DFT results

Crystal  System  Theory  Remark  Energy of the transition state less that on the clean surface, both relative to the gas [eV]
surface reaction CH3CH2OH* → CH3CH2O* + H* over Rh(111) at a Me-amd coverage of 2.5 per nm²  1.57 nm² cell, Me-amd: N,N'-dimethylacetamidinate  r2SCAN+rVV10//rev-vdW-DF2  the same calculation in rev-vdW-DF2 missed its lab check on clean surfaces' barriers; the slab's lower magnetic state isn't used; it binds differently on the clean surface; the clean surface's cell may differ in width  -0.15
Si2H6(ads) → SiH3SiH2(ads) + H(ads) on WSi2(112) (tetragonal, Si termination, F precoverage 16.9 nm⁻²)  surface cell area 1.24 nm²  rev-vdW-DF2  this method missed its lab check on clean surfaces' barriers; the layer has a lower arrangement that the search missed; the surface itself rearranges; counts from the reactant's rearranged layer; the top may be too high, as its layer is in a higher form than the reactant's; may include a further rebuilding of the surface; it binds differently on the clean surface  1.37
the reaction Al(CH3)2Cl* → Al(CH3)2* + Cl* on Al-terminated Al3Ta(110) precovered with 7.2 Br per nm²  1.4 nm² cell  rev-vdW-DF2  this method missed its lab check on clean surfaces' barriers; the layer has a lower arrangement that the search missed; the surface itself rearranges; counts from the reactant's rearranged layer; may include a further rebuilding of the surface; the clean surface was searched harder than the layer; it binds differently on the clean surface; the clean surface's value is doubtful  0.99
H loss from adsorbed SiH4 to give SiH3* and H* on the Ni/Si termination of NiSi(111) after preadsorption of 2.6 PF3/nm²  surface cell area 1.16 nm²  r2SCAN+rVV10//rev-vdW-DF2  the same calculation in rev-vdW-DF2 missed its lab check on clean surfaces' barriers; the clean surface's value is doubtful  0.06
the reaction SiH4* → SiH3* + H* on Si-terminated PtSi(011) (axes b < a < c) precovered with 10.1 F per nm²  1.58 nm² cell  RPBE//rev-vdW-DF2  the layer has a lower arrangement that the search missed; the surface itself rearranges; counts from the reactant's rearranged layer; the top may be too high, as its layer is in a higher form than the reactant's; may include a further rebuilding of the surface; the barrier may be too low, as DFT didn't follow the whole path; it binds differently on the clean surface  1.00
reaction Mo(CH2CHCH2)Cp(CO)2* → Mo(CH2CCH2)Cp(CO)2* + H* on Mo(321) precovered with 10.8 NH per nm²  surface cell area 1.67 nm²  r2SCAN+rVV10//rev-vdW-DF2  the same calculation in rev-vdW-DF2 missed its lab check on clean surfaces' barriers; the clean surface was searched harder than the layer; it binds differently on the clean surface  5.88
the reaction Ru(C2H5)Cp(CO)2* → Ru(C2H5)(CO)2* + (Cp)* on Ru(0001) precovered with 10.1 H per nm²  1.59 nm² cell  rev-vdW-DF2  this method missed its lab check on clean surfaces' barriers; the barrier may be too high, as the path starts above the reactants' lowest state; the search may have missed a lower arrangement of the layer; DFT didn't follow the whole path; the clean surface's value is doubtful  1.14
dissociation of adsorbed Ti(CH3)Cl3 into adsorbed Ti(CH3)Cl2 and Cl on the Si-terminated C54-TiSi2(111) surface precovered with 3.7 N(CH3)2/nm²  surface cell area 1.36 nm²  r2SCAN+rVV10//rev-vdW-DF2  the same calculation in rev-vdW-DF2 missed its lab check on clean surfaces' barriers; the barrier may be far too high, as the path may not begin at the reactant's lowest pose; the saddle has no imaginary mode on a rigid slab; the surface itself rearranges; the layer rearranges into a higher form than its reference, and a lower one may exist; it binds differently on the clean surface  1.01
reaction Ru(chd)(CO)* → Ru(chd)* + CO* on Ru/Si-terminated CsCl-type RuSi(110) precovered with 14.4 Si per nm²  0.97 nm² cell, chd: 1,3-cyclohexadiene  r2SCAN+rVV10//rev-vdW-DF2  the same calculation in rev-vdW-DF2 missed its lab check on clean surfaces' barriers; the saddle has no imaginary mode on a rigid slab  0.45
TaBr5* → TaBr4* + Br* on TaSi2(10-12), Si-terminated, 3.9 N(CH3)2 nm⁻² precoverage  surface cell area 1.53 nm²  rev-vdW-DF2  this method missed its lab check on clean surfaces' barriers; the surface itself rearranges; it binds differently on the clean surface  1.92
HCOOH(ads) → COOH(ads) + H(ads) on acetylacetonate-covered Ir(111) (3.1 ligands/nm²)  1.61 nm² cell, acac: acetylacetonate  r2SCAN+rVV10//rev-vdW-DF2  the same calculation in rev-vdW-DF2 missed its lab check on clean surfaces' barriers; the layer has a lower arrangement that the search missed; counts from the reactant's rearranged layer; the top may be too high, as its layer is in a higher form than the reactant's; the search may have missed a lower arrangement of the layer; it binds differently on the clean surface; the clean surface's cell may differ in width  0.00
the reaction AlH(CH3)2* → Al(CH3)2* + H* on Al/Ni-terminated NiAl(110) precovered with 3.0 (EtCp) per nm²  1.64 nm² cell  optB88-vdW//rev-vdW-DF2  the same calculation in rev-vdW-DF2 missed its lab check on clean surfaces' barriers; the layer rearranges into a higher form than its reference, and a lower one may exist; the clean surface's cell may differ in width  0.56
decomposition of Mo(CO)6* to Mo(CO)5* + CO* on t-MoSi2(112) with Si termination and a precoverage of 19.4 Mo/nm²  surface cell area 1.65 nm²  r2SCAN+rVV10//rev-vdW-DF2  the same calculation in rev-vdW-DF2 missed its lab check on clean surfaces' barriers; only an estimate, as no saddle converged; the clean surface's value is doubtful; the top lies below the separated reactants or products  -6.16
elementary step CH3C(C)O* → O* + CH3CC* on an Si-terminated MnP-type RhSi(011) slab (lattice setting b < a < c) carrying 15.2 preadsorbed Si per nm²  surface cell area 1.58 nm²  rev-vdW-DF2  this method missed its lab check on clean surfaces' barriers; the barrier may be too high, as the path starts above the reactants' lowest state; the surface itself rearranges; the clean surface was searched harder than the layer  -0.67
Ti(CH3)Cl3* → Ti(CH3)Cl2* + Cl* on Al3Ti(110), Al-terminated, 3.6 CH3CH(CH2)CH3 nm⁻² precoverage  surface cell area 1.4 nm²  RPBE//rev-vdW-DF2  the barrier may be too high, as the path starts above the reactants' lowest state; the clean surface was searched harder than the layer; DFT didn't follow the whole path; it binds differently on the clean surface  3.04
SiH2I2* → SiHI2* + H* on CoSi(100) (Co/Si-terminated) with 0.6 nm⁻² of preadsorbed 1,4-diisopropyl-1,4-diazabutadiene  1.56 nm² cell, iPr-dad: 1,4-diisopropyl-1,4-diazabutadiene  rev-vdW-DF2  this method missed its lab check on clean surfaces' barriers; the clean surface's value is doubtful; the clean surface's cell may differ in width  -0.47
SiCl4* → SiCl3* + Cl* on the Ni-terminated (100) surface of δ-Ni2Si (b < a < c setting) with 2.9 PF3/nm² preadsorbed  surface cell area 1.05 nm²  RPBE//rev-vdW-DF2  the layer rearranges into a higher form than its reference, and a lower one may exist; the saddle is mainly another motion than the bond's breaking; the clean surface's value is doubtful  0.80
the reaction SiH3Cl* → SiH3* + Cl* on Si-terminated NiSi2(111) precovered with 9.5 Cl per nm²  1.15 nm² cell  optB88-vdW//rev-vdW-DF2  the same calculation in rev-vdW-DF2 missed its lab check on clean surfaces' barriers; the surface itself rearranges; the layer rearranges into a higher form than its reference, and a lower one may exist; it binds differently on the clean surface  2.39
reaction Al(CH3)2Cl* → Al(CH3)Cl* + CH3* on the Al/Ir termination of IrAl(110) precovered by F at 9.8 per nm²  surface cell area 1.02 nm²  optB88-vdW//rev-vdW-DF2  the same calculation in rev-vdW-DF2 missed its lab check on clean surfaces' barriers; the layer has a lower arrangement that the search missed; the barrier may be too high, as the path starts above the reactants' lowest state; the saddle has no imaginary mode on a rigid slab; the surface itself rearranges; the layer rearranges into a higher form than its reference, and a lower one may exist; the search may have missed a lower arrangement of the layer; may include a further rebuilding of the surface; an earlier saddle may be higher; the clean surface's value is doubtful; further bonds break past the saddle  -0.21
reaction Si3H8* → SiH3SiH2SiH2* + H* on Si-terminated CoSi2(111) precovered with 1.3 iPr-amd per nm²  1.49 nm² cell, iPr-amd: N,N'-diisopropylacetamidinate  r2SCAN+rVV10//rev-vdW-DF2  the same calculation in rev-vdW-DF2 missed its lab check on clean surfaces' barriers; the clean surface's cell may differ in width; the clean surface's value is doubtful  0.26
the reaction AlI3* → AlI2* + I* on Al/Sc-terminated Al3Sc(111) precovered with 2.5 acac per nm²  2.03 nm² cell, acac: acetylacetonate  RPBE//rev-vdW-DF2  the layer rearranges into a higher form than its reference, and a lower one may exist; the clean surface's cell may differ in width  2.19
reaction Al(N(CH3)2)3* → Al(N(CH3)2)2* + N(CH3)2* on Al-terminated RuAl(100) precovered with 1.9 dmbd per nm²  1.61 nm² cell, dmbd: 2,3-dimethylbutadiene  RPBE//rev-vdW-DF2  the layer rearranges into a higher form than its reference, and a lower one may exist; it binds differently on the clean surface  4.15